Simulation summary

r2SCAN gives Mg$_{8}$Au$_{2}$In$_{3}$ (space group Cmmm) a partial DOS of Au 5d states at E$_{F}$ per eV and Au atom of 0.024, a partial DOS of In 5s states at E$_{F}$ per eV and In atom of 0.088 and a partial DOS of In 5p states at E$_{F}$ per eV and In atom of 0.54.